Simulation summary

Y3Cu2In3 (P-62m) by HSE03 -> computed band-gap energy 0.00 eV
trigonal Al2Mg2S3Te2 (P-3m1, #164), 2D slab, 1 ML by sX-LDA -> computed band-gap energy 2.85 eV
hexagonal AuPSr (11-20) (P-6m2, #187), 6.4-Å-thick slab by HSE06 (remark: doubtful) -> computed band-gap energy 0.23 eV
orthorhombic MgNiTb (Cmcm, #63) by HSEsol -> computed band-gap energy 0.00 eV
tetragonal CaPt3Sc2 (P4/mmm, #123) by HSE06 -> computed band-gap energy 0.00 eV
KFeCl4 (P21/c) by HSEsol -> computed band-gap energy 3.59 eV
hexagonal AsSbY2 (11-20) (P63/mmc, #194), 4.2-Å-thick slab by HSEsol -> computed band-gap energy 1.43 eV
monoclinic BrCl3H8La4 (Pm, #6) by r2SCANh -> computed band-gap energy 3.29 eV
orthorhombic In2OSi (Fdd2, #43) by PBEsol -> computed band-gap energy 0.00 eV
Ba2SrIn2AsP3 (Cm) by HSE06 -> computed band-gap energy 0.94 eV
orthorhombic Al2C2Hf5Zr (Amm2, #38) by r2SCAN -> computed band-gap energy 0.00 eV
Co2AgAl3 (P4/mmm), (110) surface, 6.0 Å film by LDA -> computed band-gap energy 0.00 eV
tetragonal AlCa2Cu3Sn4 (P-4m2, #115) by vdW-DF-cx -> computed band-gap energy 0.00 eV
tetragonal AtPZn2 (110) (I-42d, #122), 8.5-Å-thick slab by HSE12 -> computed band-gap energy 3.09 eV
monoclinic CoSi (010) (P21/c, #14), 8.7-Å-thick slab by HSE06 -> computed band-gap energy 0.00 eV
monoclinic Hf2Ir3Sc2 (C2/m, #12) by r2SCAN -> computed band-gap energy 0.00 eV
tetragonal BrCl2RbSr (101) (P4/mbm, #127), 4.7-Å-thick slab by HSE06 -> computed band-gap energy 5.33 eV
monoclinic Ga2In2S3Se (Cm, #8), 2D slab, 1 ML by EV93 -> computed band-gap energy 2.28 eV
tetragonal Al2BaS4 (P4/nbm, #125) by HSE06 -> computed band-gap energy 4.92 eV [measured: Al2BaS4 (cubic, Pa-3): band gap 4.1 eV]
tetragonal Au2Yb (110) (I4/mmm, #139), 12.9-Å-thick slab by SG4 (remark: 4f levels left out) -> computed band-gap energy 0.00 eV
CuIn2La, slab cut parallel to the (001) plane, ~11 Å thick, indexed on the ordered crystal's axes, outermost In replaced by Ga by PBEsol -> computed band-gap energy 0.00 eV
fluorite-type F2Ra (311), 9.5-Å-thick slab by HSE06 -> computed band-gap energy 6.17 eV
monoclinic CdMg2Te4Zn (Cm, #8) by HSE06 -> computed band-gap energy 2.35 eV
rhombohedral AgCoNbNi3 (R3m, #160) by PBEsol+DMFT -> computed band-gap energy 0.00 eV
monoclinic Be6Hg2MgTe12Zn3 (Cm, #8) by r2SCAN -> computed band-gap energy 1.16 eV
tetragonal La2O5Pd2 (101) (P42/m, #84), 8.5-Å-thick slab by HSE06 -> computed band-gap energy 2.09 eV
cubic Cs3Po4Ta (I-43m, #217) by DD-RSH-CAM -> computed band-gap energy 2.40 eV
hexagonal Cu4InMn (10-10) (P63mc, #186), 12.7-Å-thick slab by r2SCAN -> computed band-gap energy 0.00 eV
tetragonal Al8Cr (I4/mmm, #139) by LDA -> computed band-gap energy 0.00 eV
tetragonal Hg5Mn2 (100) (P4/mbm, #127), 9.7-Å-thick slab by PBEsol -> computed band-gap energy 0.00 eV
monoclinic Bi2KO4Rb (100) (C2, #5), 13.1-Å-thick slab by HISS+SOC -> computed band-gap energy 3.41 eV
trigonal CuRh3Ti2 (P-3m1, #164) by HSE06 -> computed band-gap energy 0.00 eV